Simulation summary

compound & symmetry & system & functional & result \\
\hline
IrAlO4 & I41md & at 10 GPa & PBEsol & density of states within about 0.4 eV of the Fermi level 0.309 states/eV per atom \\
cubic Lu$_3$Si & Pm$\bar{3}$m & - & LAK & density of states within about 0.4 eV of the Fermi level 1.017 states/eV per atom \\
La2Pt8NiPd & P6/mmm & +1% biaxial strain in the (10-10) plane & HSE06 & density of states within about 0.4 eV of the Fermi level 0.542 states/eV per atom \\
tetragonal Pb$_2$CdSnS$_4$ & I4/mmm & - & WC & density of states within about 0.4 eV of the Fermi level 0.067 states/eV per atom \\
Ni6PtGe4 & P3m1 & +4.5% shear strain between [11-20] and [0001] & SCAN+rVV10 & density of states within about 0.4 eV of the Fermi level 0.572 states/eV per atom \\
orthorhombic Y$_3$Ni$_4$Pb$_4$ & Immm & on the lattice of Y3Ni4Ge4 & r²SCAN & density of states within about 0.4 eV of the Fermi level 0.485 states/eV per atom \\
tetragonal Rh$_5$Co & P4/mmm & - & PBEsol & density of states within about 0.4 eV of the Fermi level 1.392 states/eV per atom; shear modulus (Hill average) 163.2 GPa; Young's modulus (Hill average) 409.2 GPa; elastic constant C11 522.4 GPa; elastic constant C12 112.4 GPa; elastic constant C13 199.9 GPa \\
RuCoNi2Si8 & R-3m & -3% uniaxial strain along [1-100] & BEEF-vdW & density of states within about 0.4 eV of the Fermi level 0.271 states/eV per atom \\
tetragonal Ni$_3$Pt$_5$Si$_4$ & I$\bar{4}$2m & I-42m order with 58% unlike pairs & HSE06 & density of states within about 0.4 eV of the Fermi level 0.316 states/eV per atom \\
orthorhombic TiCr$_2$NbO$_8$ & C222 & on the lattice of TiV2NbO8 & r²SCAN & density of states within about 0.4 eV of the Fermi level 0.186 states/eV per atom; spin polarisation near the Fermi level 100 %; largest spin moment on one atom 2.503 μB \\
La3Pd4Ag4 & Immm & on the lattice of La3Pd4Zn4 & OFR2 & density of states within about 0.4 eV of the Fermi level 0.464 states/eV per atom \\
orthorhombic Ta$_6$W$_5$Nb & Immm & -0.5% biaxial strain in the (001) plane & N12 & density of states within about 0.4 eV of the Fermi level 0.886 states/eV per atom \\
tetragonal Pt$_4$Ni$_3$Sn & I4/mmm & no spin & r²SCAN & density of states within about 0.4 eV of the Fermi level 1.317 states/eV per atom; energy relative to the ferromagnetic start 107.2 meV per Ni atom \\
Mo16AgAu & C2/m & +0.8% uniaxial strain along [100] & PBEsol & density of states within about 0.4 eV of the Fermi level 0.861 states/eV per atom; energy relative to the unstrained cell 0.292 meV/atom; uniaxial stress, positive in tension 0.808 GPa \\
trigonal NbPt$_3$S$_3$Se$_5$ & P3m1 & +1.5% uniaxial strain along [0001] & HSE06+D3(BJ) & density of states within about 0.4 eV of the Fermi level 0.230 states/eV per atom \\
trigonal Hf$_3$Ta$_2$RuN$_6$ & P3m1 & - & PBEsol & density of states within about 0.4 eV of the Fermi level 0.336 states/eV per atom \\